{"formula": "amorphous InGaZnO4 of low density (5.24 g/cm³)", "case": "O atom (bonded to 1 In, 1 Ga and 1 Zn; 2.56 Å from the defect) at an O vacancy with one H 3.1 Å away (charge -1; as H on metal; the missing O was bonded to 1 In, 2 Ga and 1 Zn; the metals nearest to the vacant site are Zn at 1.6 Å, In at 2.0 Å, Ga at 2.3 Å, In at 3.2 Å and Ga at 3.4 Å)", "xc": "r2SCAN", "remark": "not checked against measurements; a learned potential made the glass; it may ionize in a larger cell; metals trap two of the electrons, and in HSE06 such forms are almost never as stable as charge +1; without the cell's charged background, about 0.2 eV higher per unit of positive charge; with the core hole its sign may differ", "O 1s BE shift (initial state only) vs. mean O BE of the defect-free film [eV]": -0.07, "initial-state O 1s core-level binding energy shift relative to the same atom in the defect-free structure [eV]": 0.45}
{"formula": "amorphous ternary oxide containing gallium and zinc in a mole ratio of 2 to 1", "case": "O atom (neighbours Ga at 1.85 Å (which has 4 O), Ga at 1.87 Å (4 O), Ga at 1.92 Å (4 O); 3.99 Å from the defect) at an O vacancy (charge +2; the missing O was bonded to 2 Ga and 1 Zn; nearest metals Ga at 2.1 Å, Zn at 2.1 Å, Ga at 2.5 Å, Zn at 2.8 Å and Ga at 3.1 Å)", "xc": "r2SCAN", "remark": "not checked against measurements; a learned potential made the glass; includes a lasting rearrangement of the glass; without the cell's charged background, about 0.2 eV higher per unit of positive charge; with the core hole its sign may differ", "O 1s BE shift (initial state only) vs. mean O BE of the defect-free film [eV]": 0.42, "initial-state O 1s core-level binding energy shift relative to the same atom in the defect-free structure [eV]": 0.78}
{"formula": "amorphous In-Ga oxide (In:Ga = 1:1)", "case": "O atom (bonded to 2 In and 1 Ga; 2.82 Å from the defect) at two interstitial H from a split H2 (charge 0; as one H on metal and a hydroxyl; the metals nearest to either H are In at 1.8 Å, Ga at 2.3 Å, In at 2.7 Å, In at 2.7 Å and In at 2.8 Å)", "xc": "r2SCAN", "remark": "not checked against measurements; a learned potential made the glass; with the core hole its sign may differ", "O 1s BE shift (initial state only) vs. mean O BE of the defect-free film [eV]": -0.63, "initial-state O 1s core-level binding energy shift relative to the same atom in the defect-free structure [eV]": -0.40}
{"formula": "amorphous ternary oxide containing indium and zinc in a mole ratio of 1 to 1", "case": "O atom (bonded to 3 In and 1 Zn; 3.27 Å from the defect) at an O vacancy holding one H (charge +1; as H on metal; the missing O was bonded to 1 In and 2 Zn; nearest metals Zn at 1.8 Å, Zn at 1.9 Å, In at 2.4 Å, In at 3.4 Å and Zn at 3.5 Å)", "xc": "r2SCAN", "remark": "not checked against measurements; a learned potential made the glass; without the cell's charged background, about 0.2 eV higher per unit of positive charge; with the core hole its sign may differ", "O 1s BE shift (initial state only) vs. mean O BE of the defect-free film [eV]": 0.45, "initial-state O 1s core-level binding energy shift relative to the same atom in the defect-free structure [eV]": 0.11}
{"formula": "amorphous Ga-Zn oxide (Ga:Zn = 1:2)", "case": "O atom (bonded to 1 Ga and 2 Zn; 3.43 Å from the defect) at an O vacancy with one H 2.1 Å away (charge +1; as H on metal; the missing O was bonded to 3 Ga; the metals nearest to the vacant site are Ga at 1.9 Å, Ga at 2.2 Å, Ga at 2.4 Å, Zn at 2.6 Å and Zn at 2.7 Å)", "xc": "r2SCAN", "remark": "not checked against measurements; a learned potential made the glass; without the cell's charged background, about 0.2 eV higher per unit of positive charge; with the core hole its sign may differ", "O 1s BE shift (initial state only) vs. mean O BE of the defect-free film [eV]": -0.16, "initial-state O 1s core-level binding energy shift relative to the same atom in the defect-free structure [eV]": -0.04}
{"formula": "amorphous In-Ga-Zn oxide (In:Ga:Zn = 5:1:3)", "case": "O atom (bonded to 2 In and 2 Zn; 2.92 Å from the defect) at an O vacancy holding one H (charge +1; as H on metal; the missing O was bonded to 4 In; nearest metals In at 2.0 Å, In at 2.0 Å, In at 2.3 Å, In at 3.6 Å and In at 3.6 Å)", "xc": "r2SCAN", "remark": "not checked against measurements; a learned potential made the glass; without the cell's charged background, about 0.2 eV higher per unit of positive charge; with the core hole its sign may differ", "O 1s BE shift (initial state only) vs. mean O BE of the defect-free film [eV]": 0.04, "initial-state O 1s core-level binding energy shift relative to the same atom in the defect-free structure [eV]": 0.10}
{"formula": "In-Ga-Zn oxide (amorphous, 10:1:1 metal atomic ratio)", "case": "O atom (bonded to 3 In and 1 Zn; 3.61 Å from the defect) at interstitial H (charge +1; as a hydroxyl; nearest metals In at 2.6 Å, In at 2.6 Å, Zn at 2.7 Å, In at 2.8 Å and In at 3.3 Å)", "xc": "r2SCAN", "remark": "not checked against measurements; a learned potential made the glass; without the cell's charged background, about 0.2 eV higher per unit of positive charge; with the core hole its sign may differ", "O 1s BE shift (initial state only) vs. mean O BE of the defect-free film [eV]": -0.02, "initial-state O 1s core-level binding energy shift relative to the same atom in the defect-free structure [eV]": -0.07}
{"formula": "In-Ga-Zn oxide (amorphous, 1:2:1 metal atomic ratio)", "case": "O atom (bonded to 2 In, 1 Ga and 1 Zn; to 2 In and 2 Ga without the defect; 3.62 Å from the defect) at an O vacancy (charge 0; the missing O was bonded to 1 In, 1 Ga and 1 Zn; nearest metals Ga at 1.7 Å, Zn at 1.7 Å, In at 2.9 Å, Ga at 3.1 Å and Ga at 3.2 Å)", "xc": "r2SCAN", "remark": "not checked against measurements; a learned potential made the glass; includes a lasting rearrangement of the glass; with the core hole its sign may differ", "O 1s BE shift (initial state only) vs. mean O BE of the defect-free film [eV]": 0.02, "initial-state O 1s core-level binding energy shift relative to the same atom in the defect-free structure [eV]": -0.18}
{"formula": "amorphous Ga-Zn oxide (Ga:Zn = 5:1)", "case": "O atom (bonded to 2 Ga and 1 Zn; 2.78 Å from the defect) at an O vacancy with one H 3.9 Å away (charge -1; as H on metal; the missing O was bonded to 2 Ga and 2 Zn; the metals nearest to the vacant site are Ga at 1.4 Å, Ga at 1.7 Å, Ga at 2.1 Å, Ga at 3.0 Å and Ga at 3.6 Å)", "xc": "r2SCAN", "remark": "not checked against measurements; a learned potential made the glass; metals trap two of the electrons; without the cell's charged background, about 0.2 eV higher per unit of positive charge; with the core hole its sign may differ", "O 1s BE shift (initial state only) vs. mean O BE of the defect-free film [eV]": -0.69, "initial-state O 1s core-level binding energy shift relative to the same atom in the defect-free structure [eV]": 0.20}
{"formula": "Ga2O3 (amorphous)", "case": "O atom (bonded to 4 Ga; 2.61 Å from the defect) at an O vacancy holding one H (charge -1; as H on metal; the missing O was bonded to 3 Ga; nearest metals Ga at 1.4 Å, Ga at 1.5 Å, Ga at 2.6 Å, Ga at 2.8 Å and Ga at 3.4 Å)", "xc": "r2SCAN", "remark": "not checked against measurements; a learned potential made the glass; the structure isn't a minimum in HSE06; metals trap two of the electrons; without the cell's charged background, about 0.2 eV higher per unit of positive charge; with the core hole its sign may differ", "O 1s BE shift (initial state only) vs. mean O BE of the defect-free film [eV]": 0.18, "initial-state O 1s core-level binding energy shift relative to the same atom in the defect-free structure [eV]": -0.42}
{"formula": "In-Ga-Zn oxide (amorphous, 2:3:1 metal atomic ratio)", "case": "O atom (bonded to 1 In and 2 Ga; 2.71 Å from the defect) at an O vacancy holding one H (charge +1; as H on metal; the missing O was bonded to 2 In and 1 Ga; nearest metals Ga at 1.9 Å, In at 1.9 Å, In at 2.5 Å, Ga at 2.9 Å and Zn at 3.0 Å)", "xc": "r2SCAN", "remark": "not checked against measurements; a learned potential made the glass; without the cell's charged background, about 0.2 eV higher per unit of positive charge; with the core hole its sign may differ", "O 1s BE shift (initial state only) vs. mean O BE of the defect-free film [eV]": 0.79, "initial-state O 1s core-level binding energy shift relative to the same atom in the defect-free structure [eV]": 0.29}
{"formula": "In-Ga-Zn oxide (amorphous, 2:1:2 metal atomic ratio)", "case": "O atom (bonded to 3 In and 1 Zn; 3.69 Å from the defect) at interstitial H (charge +1; as a hydroxyl; nearest metals In at 2.6 Å, In at 2.7 Å, Ga at 2.7 Å, In at 2.8 Å and In at 3.0 Å)", "xc": "r2SCAN", "remark": "not checked against measurements; a learned potential made the glass; without the cell's charged background, about 0.2 eV higher per unit of positive charge; with the core hole its sign may differ", "O 1s BE shift (initial state only) vs. mean O BE of the defect-free film [eV]": -0.09, "initial-state O 1s core-level binding energy shift relative to the same atom in the defect-free structure [eV]": 0.06}
{"formula": "amorphous In-Ga-Zn oxide (In:Ga:Zn = 2:1:3)", "case": "O atom (bonded to 1 In and 3 Zn; 2.53 Å from the defect) at an O vacancy (charge 0; the missing O was bonded to 2 In and 2 Zn; nearest metals Zn at 1.4 Å, In at 1.8 Å, Zn at 1.9 Å, In at 2.5 Å and In at 3.5 Å)", "xc": "r2SCAN", "remark": "not checked against measurements; a learned potential made the glass; with the core hole its sign may differ", "O 1s BE shift (initial state only) vs. mean O BE of the defect-free film [eV]": 0.29, "initial-state O 1s core-level binding energy shift relative to the same atom in the defect-free structure [eV]": -0.21}
{"formula": "amorphous ternary oxide containing indium and gallium in a mole ratio of 1 to 2", "case": "O atom (neighbours Ga at 1.82 Å (which has 4 O), Ga at 1.94 Å (5 O), Ga at 1.96 Å (5 O); 2.17 Å from the defect) at an O vacancy (charge +2; the missing O was bonded to 2 In and 1 Ga; nearest metals Ga at 2.1 Å, In at 2.2 Å, In at 2.4 Å, Ga at 2.9 Å and Ga at 3.4 Å)", "xc": "r2SCAN", "remark": "not checked against measurements; a learned potential made the glass; without the cell's charged background, about 0.2 eV higher per unit of positive charge; with the core hole its sign may differ", "O 1s BE shift (initial state only) vs. mean O BE of the defect-free film [eV]": 0.10, "initial-state O 1s core-level binding energy shift relative to the same atom in the defect-free structure [eV]": 0.38}
{"formula": "In-Ga-Zn oxide (amorphous, 4:1:1 metal atomic ratio)", "case": "O atom (bonded to 1 In and 2 Zn; 3.16 Å from the defect) at an O vacancy holding one H (charge +1; as H on metal; the missing O was bonded to 2 In, 1 Ga and 1 Zn; nearest metals Ga at 1.9 Å, In at 2.3 Å, Zn at 2.5 Å, In at 2.7 Å and In at 3.9 Å)", "xc": "r2SCAN", "remark": "not checked against measurements; a learned potential made the glass; without the cell's charged background, about 0.2 eV higher per unit of positive charge; with the core hole its sign may differ", "O 1s BE shift (initial state only) vs. mean O BE of the defect-free film [eV]": -0.30, "initial-state O 1s core-level binding energy shift relative to the same atom in the defect-free structure [eV]": 0.34}
{"formula": "In-Ga-Zn oxide (amorphous, 3:2:1 metal atomic ratio)", "case": "O atom (bonded to 2 In, 1 Ga and 1 Zn; 3.94 Å from the defect) at an O vacancy holding one H (charge +1; as H on metal; the missing O was bonded to 2 In, 1 Ga and 1 Zn; nearest metals Ga at 1.8 Å, Zn at 2.1 Å, In at 2.2 Å, In at 2.5 Å and In at 3.4 Å)", "xc": "r2SCAN", "remark": "not checked against measurements; a learned potential made the glass; without the cell's charged background, about 0.2 eV higher per unit of positive charge; with the core hole its sign may differ", "O 1s BE shift (initial state only) vs. mean O BE of the defect-free film [eV]": 0.34, "initial-state O 1s core-level binding energy shift relative to the same atom in the defect-free structure [eV]": 0.12}